Compound	Case	Functional	Remark	Result
free pair of neutral palladium and silver atoms	lowest electronic state found, head-on collision, by centre-of-mass energy	scalar-relativistic r²SCAN	not checked against measurements	distance of closest approach (at 1 eV) 1.990 Å; distance of closest approach (at 3 eV) 1.879 Å; distance of closest approach (at 10 eV) 1.684 Å; distance of closest approach (at 30 eV) 1.461 Å; distance of closest approach (at 100 eV) 1.190 Å; distance of closest approach (at 300 eV) 0.937 Å
bare α-quartz SiO2(0001), closed by siloxane bridges	band of the antisymmetric Si-O stretch of O bonded to Hf and two Si (the higher in wavenumber of 2 such; one mode per cell) at the reacting site after the step HfCl4 → HfCl3* + Cl*, 1.4 nm² cell	DFT (PBEsol)	such values missed their lab check in r2SCAN+rVV10; the product may have lower forms	harmonic wavenumber 1035 cm-1
Mo(110) surface reaction step Al(CH₃)₃(s) + MoBr₄(s) → Al(CH₃)₃Br(s) + MoBr₃(s), with (s) denoting an adsorbed surface species	-	harmonic transition-state theory on optB88-vdW//rev-vdW-DF2	the same calculation in rev-vdW-DF2 missed its lab check on barriers; close to its periodic image, so may depend on the cell's size; only an estimate, as no saddle converged; a reactant or product has no intact minimum	log10 of the forward rate constant in s⁻¹ (200 °C, per site at unit coverages) 10.1; log10 of the forward rate constant in s⁻¹ (300 °C, per site at unit coverages) 10.6; log10 of the forward rate constant in s⁻¹ (400 °C, per site at unit coverages) 11.0
one Ti atom on free-standing monolayer 1H-MoTe2 with one Mo vacancy	where it lands	r²SCAN+rVV10	-	Bader charge of Ti 1.21 e; Hirshfeld moment of Ti 1.22 μB; net spin moment 2 μB; shortest Ti-Te distance 2.56 Å
first transition state in the aqueous cleavage of the Si-O bond of Si(OH)2-O in the ring Si(OH)2O(SiH2O)3 (a cluster model of SiO2) by water	3 further explicit waters, in pure water, associative path; at this point: Si-O forms	B3LYP-D4/C-PCM	-	Si-O distance (bond to the leaving group) 1.639 Å; magnitude of the imaginary frequency 97 cm-1; Si-O distance (forming bond) 2.244 Å; angle between the forming bond and the bond to the leaving group 80 degrees
Rh single atom + 21.8° 5/7 tilt GB (N-N bonds) in free-standing h-BN monolayer	-	HSE06+rVV10 on r²SCAN+rVV10 geometries	not checked against measurements; the highest hop lies on one face, not in the crossing	barrier to pass through the sheet from where it lands (from above) 1.68 eV; barrier to pass through the sheet from where it lands (from below) 1.81 eV
dissociative electron ionisation of isolated InH(OH) (products: InH, OH⁺, 2 e⁻)	-	r²SCAN-D4//ωB97X-D3(BJ)	not checked against measurements	thermochemical threshold energy at 0 K 15.56 eV
borophosphosilicate glass (Si₂₈B₆P₄O₇₅, B:P:Si = 3:2:14)	one triplet O2 molecule, at one cell's lowest site, centred 3.01 Å from the nearest atom of the undisturbed glass, closest contact O to O 2.91 Å	r²SCAN+rVV10	not checked against measurements; the glass is a bond-switching model; the search can miss sites where the gas takes an electron or reacts	solution energy (from the free gas, negative if bound) -0.33 eV; zero-point correction to the solution energy 0.03 eV
amorphous TiO2	reaction Ti-O + H2 → Ti-H + H-O of one molecule with one Ti-O bond, at one 1.82 Å bond picked for a low product, with the attacked Ti bonded to 5 O, and the leaving O to 2 Ti at an angle of 146° to the bond, at the transition state	r²SCAN+rVV10	a learned potential made the glass; other bonds change too; reducing the cations instead may be far more favourable; the attacked bond doesn't fully break	Bader charge of the attacked Ti 2.25 e; Bader charge of the leaving O -1.13 e; Bader charge of the molecule's attacking H -0.40 e; Bader charge of the transferred H 0.40 e
C2H4 adsorbed on Si-terminated IrSi(011) (axes b < a < c)	-	rev-vdW-DF2	-	shortest bond from adsorbate C to surface Si 1.89 Å; shortest bond from adsorbate C to surface Ir 2.20 Å; C-H bond length within the adsorbate 1.10 Å; C-C bond length within the adsorbate 1.53 Å
Al-terminated γ-TiAl(110) surface reaction TiCl₄* + Al(N(CH₃)₂)2* → TiCl₃* + Al(N(CH₃)₂)2Cl*	-	harmonic transition-state theory on optB88-vdW//rev-vdW-DF2	the same calculation in rev-vdW-DF2 missed its lab check on barriers; the program warned about an electronic state; close to its periodic image, so may depend on the cell's size; a lower minimum lies just before the saddle	log10 of the forward rate constant in s⁻¹ (200 °C, per site at unit coverages) 8.6; log10 of the forward rate constant in s⁻¹ (300 °C, per site at unit coverages) 9.4; log10 of the forward rate constant in s⁻¹ (400 °C, per site at unit coverages) 10.0
amorphous indium-zinc oxide (1:1 In:Zn)	Zn atom (neighbours O at 1.95, 1.99, 2.04 and 2.09 Å; nearest metal Zn at 2.80 Å; 2.08 Å from the defect) at an O vacancy (charge +1; the missing O was bonded to 2 In and 1 Zn; nearest metals In at 2.0 Å, Zn at 2.1 Å, In at 2.2 Å, In at 3.1 Å and In at 3.3 Å)	DFT (r2SCAN)	not checked against measurements; a learned potential made the glass; it may ionize in a larger cell; the isotropic part lacks core polarization; this form is never the stable one in HSE06	isotropic ⁶⁷Zn hyperfine coupling 16.3 MHz; principal ⁶⁷Zn hyperfine value (smallest in size) 13.9 MHz; principal ⁶⁷Zn hyperfine value (middle in size) 14.5 MHz; principal ⁶⁷Zn hyperfine value (largest in size) 20.4 MHz
a free-standing (001) film of 6 cation layers cut from polar orthorhombic (Pca21) Hf0.5Zr0.5O2	polar axis c, Hf and Zr in alternate planes, with 1 × (OH⁻ added on the positive face and H⁺ added on the negative face) per 26 Å² cell	HSE06 on r²SCAN+rVV10 geometries	not checked against measurements; rough, as the bare film leaves this phase	energy change from the bare film (per pair of charges put on the faces, taking up H2O, negative if favorable) -0.677 eV
ZrCp(NMe2)3 adsorbed on TiN(111), with a full layer of NH in the places of the next N	coverage 0.68 per nm², intact	vdW-DF2	not checked against measurements; an idealized termination	adsorption energy (negative if bound) -0.75 eV
Rh(C2H4)2(acac) adsorbed on Rh(111) precovered with 23.5 B per nm²	1.57 nm² cell, acac: acetylacetonate	RPBE//rev-vdW-DF2	the same calculation in rev-vdW-DF2 missed its lab check on clean surfaces; an adsorbed state may be short-lived; the layer has a lower arrangement that the search missed; the search may have missed a lower arrangement of the layer	adsorption energy (negative if bound) 0.16 eV
zero-bias MIM junction of FE Hf₀.₅Zr₀.₅O₂(001) (Pca2_1) with Mo(110) on both sides	8 cation planes thick, ordered alloy, at +1% biaxial strain, bcc Mo strained to fit the film, abrupt single-domain model, polarization counted from cubic fluorite	HSE06 band edges on the r²SCAN+rVV10 line-up	this method missed its lab check	electron barrier (interface that the polarization points away from) 2.00 eV; electron barrier (interface that the polarization points toward) 1.61 eV; hole barrier (interface that the polarization points away from) 3.76 eV; hole barrier (interface that the polarization points toward) 4.15 eV
the aqueous cleavage of the Si-O bond of Si(OH)2F-OSi(OH)3 (a cluster model of SiO2) by acid hydrolysis with H3O⁺	3 further explicit waters, etchant at 1 mol/L, associative path	ωB97M-V/SMD//B3LYP-D4	this method missed its lab check; the change with temperature is unreliable; probably too high, as the hydronium must stay beside the bond	Gibbs energy barrier at 80 °C (largest rise from the reactants or any minimum reached first) 94.5 kJ/mol; log10 of the Eyring rate per bond in s⁻¹ (80 °C, 1 mol/L of etchant) -1.1; Gibbs energy barrier at 160 °C (largest rise from the reactants or any minimum reached first) 114.4 kJ/mol; log10 of the Eyring rate per bond in s⁻¹ (160 °C, 1 mol/L of etchant) -0.8
reaction Si₃H₈* + Cl* → SiH₃SiH₂SiH₂* + HCl* on Si-terminated Mo₃Si(110)	-	RPBE//rev-vdW-DF2	not checked against measurements; an adsorbate has partly split	reaction energy (each species adsorbed separately) 0.67 eV
interstitial hydrogen in amorphous indium gallium zinc oxide (In:Ga:Zn = 2:1:2)	161-atom sample no. 2	HISS	a learned potential made the glass; the activation energy is too high, to judge by measurements; the highest saddle's energy is only estimated	long-range migration barrier from the deepest site (charge +1) 1.73 eV
gaseous MoCl3	-	ωB97X-D3(BJ)	-	dipole moment 0.00 D
gaseous HfF4(py)	name: tetrafluoro(pyridine)hafnium	ωB97M-V//ωB97X-D3(BJ)	not checked against measurements	vertical ionization energy 10.63 eV; adiabatic ionization energy (the cation is in loosely held pieces) 10.03 eV; vertical electron affinity 0.39 eV; adiabatic electron affinity 1.04 eV; anion vertical detachment energy 1.67 eV
the gas-phase dissociative ionization e⁻ + Ta(NtBu)Cl3 → TaCl3 + NtBu⁺ (rearranged) + 2 e⁻	-	ωB97M-V//ωB97X-D3(BJ)	not checked against measurements; a ground state's spin is unsure; spin-contaminated	thermochemical threshold energy at 0 K 12.05 eV
otherwise bare Si₀.₇₅Ge₀.₂₅(001)-2×1 surface, biaxially strained by −1.0% to match the in-plane lattice of Si	reaction Cl* + H* → HCl(g) (recombinative desorption) at neighbouring atoms of two dimers in one row (Si-Cl and Ge-H), 2.36 nm² cell	RPBE//r²SCAN+rVV10	not checked against measurements; one random arrangement of the alloy	reaction energy (to the separated products) 1.51 eV
N_O in low-density a-InGaZnO₄ (5.53 g/cm³)	at an O site originally bonded to Ga at 1.90 Å, Zn at 2.02 Å, In at 2.11 Å, Zn at 2.12 Å	DD-PBE0	a learned potential made the glass; not checked against measurements, and a related check on crystals missed; one site in one model	transition level below conduction band (+1/-1) 1.37 eV; transition level above valence band (+1/-1) 2.41 eV